First-principles data

LiBa2AgO4 (I4/mmm)
functional: r²SCAN+rVV10
mass per unit volume: 5.96 g/cm³
energy above the convex hull of competing phases: 30 meV/atom
E_coh: 4.54 eV atom⁻¹

trigonal MgNiF6 (#149)
functional: r²SCAN+U
mass per unit volume: 3.87 g/cm³
energy above the convex hull of competing phases: 17 meV/atom

BaInSnP2 (P-3m1)
functional: r²SCAN
mass per unit volume: 5.14 g/cm³
energy above the convex hull of competing phases: 20 meV/atom
E_coh: 3.57 eV atom⁻¹

orthorhombic KTlC4 (#65)
functional: r²SCAN+rVV10
mass per unit volume: 4.40 g/cm³
energy above the convex hull of competing phases: 31 meV/atom
E_coh: 5.73 eV atom⁻¹
density of states at the Fermi level: 0.25 per eV per atom